According to r2SCANh, tetragonal CaMg8Hg7Zn16S32 [P-42m, no. 111] has a magnetic moment of 0.0 μB/atom.
At the r2SCAN+rVV10 level, SrZnB2O5 [C2] shows a magnetic moment of 0.0 μB/atom.
According to r2SCAN, SrZrO3 [Pnma] has a magnetic moment of 0.0 μB/atom.
According to r2SCAN, orthorhombic Co2Ir [Cmcm, no. 63] has a magnetic moment of 1.5 μB/atom.
At the r2SCAN level, YHf15Ti16Al16 [P-3m1] shows a magnetic moment of 0.0 μB/atom.
According to r2SCAN, tetragonal CuMg4O5 [I4/mmm, no. 139] (remark: the magnetic order is undecided) has a magnetic moment of 0.1 μB/atom.
According to r2SCAN, hexagonal Ni5Ge2 [P63cm, no. 185] has a magnetic moment of 0.0 μB/atom.
At the rev-vdW-DF2 level, Sr2Bi2Te5 [P-3m1] shows a magnetic moment of 0.0 μB/atom.